First-principles data

According to r²SCAN ΔSCF, an In atom (with a share of the trapped electrons; neighbours O at 2.27, 2.27, 2.29 and 2.40 Å; nearest metal Zn at 2.68 Å; 1.6 Å from the defect) at an O vacancy (charge 0; the missing O was bonded to 1 In and 3 Zn; nearest metals Zn at 1.6 Å, In at 1.6 Å, Zn at 2.3 Å, Zn at 3.0 Å and Zn at 3.1 Å) in low-density a-InGaZnO4 model with ρ = 4.75 g·cm⁻³ (remark: not checked against measurements; a learned potential made the glass; includes a lasting rearrangement of the glass) has an In 3d BE shift vs. mean In BE of the defect-free film of -0.17 eV.
According to HSE06 ΔSCF on r²SCAN geometries, an In atom (neighbours O at 2.08, 2.16, 2.16 and 2.29 Å; H at 1.79 Å; nearest metal In at 2.99 Å; 1.79 Å from the defect) at interstitial H (charge -1; as H on metal; nearest metals In at 1.8 Å, In at 2.1 Å, Zn at 2.6 Å, Ga at 3.1 Å and In at 3.2 Å) in amorphous In-Ga-Zn oxide (In:Ga:Zn = 3:1:2) (remark: not checked against measurements; a learned potential made the glass; usually not the lowest form at this charge; without the cell's charged background, about 0.2 eV higher per unit of positive charge) has an In 3d BE shift vs. mean In BE of the defect-free film of 0.07 eV.